DFT results

compound, system, method, remark, peak energy of the O K-edge absorption (5th of 5 peaks) [eV]
amorphous ternary oxide containing indium and zinc in a mole ratio of 1 to 5, "O atom (neighbours Zn at 1.93 Å (which has 4 O), Zn at 1.96 Å (4 O), Zn at 2.00 Å (4 O), In at 2.15 Å (5 O)), defect-free quenched configuration #3, spectral broadening 1 eV, measured ZnO peak used as the energy calibration standard", LAK with a full core hole on r²SCAN geometries, such values missed their lab check; a learned potential made the glass, 543.7
a-In–Ga–Zn–O with cation ratio In:Ga:Zn = 10:1:1, "O atom (neighbours In at 2.01 Å (which has 5 O), In at 2.08 Å (6 O); 3.85 Å from the defect) at an O vacancy (charge +2; the missing O was bonded to 2 In and 1 Ga; nearest metals Ga at 1.3 Å, In at 2.4 Å, In at 2.5 Å, Zn at 2.9 Å and In at 3.3 Å), 1 eV line broadening, absolute energy scale set by the measured peak of ZnO", LAK with a full core hole on r²SCAN geometries, such values missed their lab check; a learned potential made the glass; includes a lasting rearrangement of the glass, 544.9
amorphous ternary oxide containing indium and gallium in a mole ratio of 1 to 2, "O atom (neighbours Ga at 1.89 Å (which has 5 O), In at 2.11 Å (5 O), In at 2.14 Å (5 O), In at 2.36 Å (6 O)), defect-free quenched configuration #4, spectral broadening 1 eV, measured ZnO peak used as the energy calibration standard", r²SCAN with half a core hole, such values missed their lab check; a learned potential made the glass, 545.2
amorphous In-Ga oxide (In:Ga = 1:5), "O atom (neighbours Ga at 1.90 Å (which has 4 O), Ga at 1.98 Å (4 O), Ga at 2.01 Å (4 O); 1.87 Å from the defect) at an O vacancy (charge +2; the missing O was bonded to 3 Ga; nearest metals Ga at 1.8 Å, Ga at 1.9 Å, Ga at 3.3 Å, Ga at 3.5 Å and Ga at 3.6 Å), 1 eV broadening, energy scale calibrated to ZnO's measured peak", LAK with a full core hole on r²SCAN geometries, such values missed their lab check; a learned potential made the glass; includes a lasting rearrangement of the glass, 546.4
amorphous ternary oxide containing indium and zinc in a mole ratio of 2 to 1, "O atom (neighbours Zn at 2.04 Å (which has 5 O), In at 2.08 Å (5 O), In at 2.14 Å (6 O), Zn at 2.22 Å (5 O)), defect-free quenched configuration #1, spectral broadening 1 eV, measured ZnO peak used as the energy calibration standard", r²SCAN with half a core hole, such values missed their lab check; a learned potential made the glass, 544.2